{"formula": "β-trisilicon tetranitride", "sg": "P63/m", "case": "substitutional C on the Si site next to substitutional C on the Si site, charge -1, spin 1/2, about C1 symmetry, nucleus: N with 1 C at 1.45 Å and 2 Si at 1.75 to 1.77 Å, 1.45 Å from the atom with the most spin", "xc": "HSE06 hybrid DFT", "remark": "this charge is never the stable one", "principal ¹⁴N hyperfine value (smallest in size) [MHz]": -0.65, "principal ¹⁴N hyperfine value (middle in size) [MHz]": -0.88, "principal ¹⁴N hyperfine value (largest in size) [MHz]": 11.8, "core-polarization part of the isotropic ¹⁴N hyperfine coupling [MHz]": -3.07}
{"formula": "gallium(III) nitride", "case": "F interstitial next to the F interstitial, charge -1, spin 1/2, about Cs symmetry, nucleus: N with 4 Ga at 1.92 to 1.97 Å, 2.76 Å from the atom with the most spin", "xc": "HSE06 hybrid DFT", "principal ¹⁴N hyperfine value (smallest in size) [MHz]": 0.79, "principal ¹⁴N hyperfine value (middle in size) [MHz]": 0.96, "principal ¹⁴N hyperfine value (largest in size) [MHz]": 4.46, "core-polarization part of the isotropic ¹⁴N hyperfine coupling [MHz]": -0.88}